Simulation summary

MACE-MPA-0 (machine-learned potential) predicts that As1 B2 In8 P1 Sb8 (C222, no. 21) has a Debye temperature derived from elastic moduli of 190.9 K.

PBEsol predicts that Sr3MnN3 (P63/m) (spins ferromagnetic) has a formation energy of -0.86 eV per atom.

LDA predicts that CrB-type manganese monoboride (-1.6% biaxial strain in the (010) plane) has a near-Fermi-level density of states (DOS, window half-width ≈ 0.2 eV) of 0.533 states/eV per atom, an average Fermi velocity of 3.044 10⁵ m/s and an electron spin polarization in an energy window around EF of 12.35 %.

r²SCAN+rVV10 gives Ga1 Mg1 O4 V1 (Imma, no. 74) a net magnetization of 0.29 μ_B/atom.

HSE06 predicts that La2MnZnAs2S2 (P-4m2) has a maximum local spin moment of 4.237 Bohr magnetons.

SevenNet-0 (machine-learned potential) gives Mn3 Nb1 Pd12 (P4/mmm, no. 123) (remark: without LO-TO splitting) a highest optical phonon frequency at Γ of 168 1/cm.

PBEsol gives Bi1 Ni3 Pd6 Sn2 (P3m1, no. 156) a near-Fermi-level density of states (DOS, window half-width ≈ 0.4 eV) of 0.688 states/eV per atom.

rev-vdW-DF2 gives SbBiTe3 (C2/m) (remark: doubtful: the gap is so narrow that the bands may be crossed or inverted) a calculated E_gap of 0.14 eV.